Simulation summary

| Crystal | Symmetry | Case | Theory | Remark | Energy relative to the P3 order [meV/atom] |
|---|---|---|---|---|---|
| GeSi3O8 | P321 | P321 order with 12% unlike pairs | PBE+D3 | doubtful: it includes the strain energy of another functional's geometry | -5.500 |